Calculated properties

r2SCAN+rVV10 run on La2SnO [I-42d] finished: enthalpy of formation = -1.9 eV/atom
r²SCAN run on InSiS₃ [No. 148] finished: enthalpy of formation = -0.7 eV/atom
r2SCAN+rVV10 run on Rb₂CuTaTe₄ [No. 70] finished: enthalpy of formation = -0.8 eV/atom
r2SCAN+rVV10 run on Ba₂GeTe₂Se₂ [No. 11] finished: enthalpy of formation = -1.5 eV/atom
r²SCAN run on Ni₃CdN [No. 221] finished: enthalpy of formation = -0.1 eV/atom
r²SCAN run on AgAlSeS [No. 9] finished: enthalpy of formation = -0.8 eV/atom
r2SCAN+rVV10 run on Li₂Ag₂Zn [No. 166] finished: enthalpy of formation = -0.2 eV/atom
r²SCAN run on Heusler ScPd2In [Fm-3m] finished: enthalpy of formation = -0.9 eV/atom
r2SCANh run on Ag₂Al₂SeS₃ [No. 5] finished: enthalpy of formation = -0.9 eV/atom
r2SCAN+U run on BaSr₂V₂O₈ [No. 166] finished: enthalpy of formation = -3.1 eV/atom
r²SCAN run on GdBiS3 [R3c] finished: enthalpy of formation = -1.4 eV/atom
r2SCAN+rVV10 run on RbCu₅S₃ [No. 51] finished: enthalpy of formation = -0.5 eV/atom
r²SCAN run on PtPb₂ [No. 140] finished: enthalpy of formation = -0.2 eV/atom
HSEsol run on Mg15SnTe8S8 [C2] finished: enthalpy of formation = -1.2 eV/atom
r²SCAN run on Sc₁₅Ta₁₆SbO₆₄ [No. 5] finished: enthalpy of formation = -3.4 eV/atom
r2SCANh run on Ga₈Al₈SbAs₈P₇ [No. 1] finished: enthalpy of formation = -0.6 eV/atom